Computed values

Q: What does WC give for half-Heusler TaFeSb (space group F-43m)?
A: The directionally averaged hole effective mass (harmonic mean) is 0.927 m_0, the Voigt–Reuss–Hill shear modulus is 94.86 GPa, the isotropic Young's modulus in the Voigt–Reuss–Hill (VRH) scheme is 244.3 GPa, the elastic stiffness constant C11 is 353.9 GPa and the elastic stiffness constant C12 is 110.9 GPa.

Q: What does PBE give for pyrite-type RuS2 (space group Pa-3) (-4.5% uniaxial strain along [111], other dimensions held) (remark: doubtful)?
A: The directionally averaged hole effective mass (harmonic mean) is 1.023 m_0.